Computed values

| compound | symmetry | method | remark | result |
|---|---|---|---|---|
| (100)-oriented ZnTiN<sub>2</sub> surface | Pm | r2SCAN+rVV10 | may be polar | surface formation energy 1.9 J/m² |
| TlCaF5·H2O | Cm | r2SCAN+rVV10 | - | volume 12 Å³/atom |
| Mo<sub>2</sub>FeB<sub>2</sub> | P4/mbm | r2SCAN | - | minimum swap energy ΔE<sub>swap</sub> over pairs of unlike atoms 1.57 eV |
| Cd<sub>2</sub>FeRu(P<sub>2</sub>O<sub>7</sub>)<sub>2</sub> | P-1 | r2SCAN+D4 | - | E<sub>f</sub> -2.0 eV/atom |